Computed values

Compound	Theory	Mean current spin polarization ⟨P⟩ (e-ph scattering only) [%]	Maximum current spin polarization in any direction (electron–phonon scattering only) [%]	Unsigned mean current spin polarisation with phonon scattering alone [%]
gupeiite (triiron silicide)	PBEsol	11	11	11